fcc Rh Σ5 (310)[001] symmetric tilt grain boundary with Cl segregant, boundary loaded with 1.09 solute atoms per nm²; PBEsol (remark: the same calculation in r2SCAN missed its lab check); strongest-binding-site segregation energy, relative to the most stable site in bulk Rh (negative if bound): -1.55 eV